Computed values

nickel diarsenide (Pnnm, #58), same cell size and shape as NiP2 by DFT (PBEsol) => λe-ph 0.216, 300 K electron mean free path 14.63 nm